{"formula": "indium(I) oxide", "sg": "Pn-3m", "xc": "r2SCAN+D3(BJ)", "near-Fermi-level density of states (DOS, window half-width ≈ 0.2 eV) [states/eV per atom]": 0.436}
{"formula": "ordered MnS0.5Se0.5", "sg": "P3m1", "case": "+1.6% isotropic strain within the (10-10) plane", "xc": "PBEsol", "remark": "not the ground state", "total magnetic moment per atom [μB/atom]": 2.46}
{"formula": "thallium lead iodide", "sg": "Pm-3m", "xc": "PBEsol", "bulk modulus K [GPa]": 18}
{"formula": "ordered InP0.8As0.2", "sg": "Imm2", "case": "-3% uniaxial strain parallel to [010]", "xc": "GFN1-xTB (tight binding)", "total energy per atom referenced to zero strain [meV/atom]": 5.171, "σ_uniaxial (tensile > 0) [GPa]": -2.043}